* monoclinic hafnium oxide, substitutional yttrium impurity at the hafnium site adjacent to a lithium interstitial defect, charge 0, atom: Li with 5 O at 1.82 to 2.15 Å and 3 Hf at 2.43 to 2.85 Å, part of the defect: HSE06 ΔSCF on r2SCAN geometries (remark: such values missed their lab check, which had only other elements) Li 1s core-level binding energy shift relative to substitutional Li on the Hf site in charge state -3 0.82 eV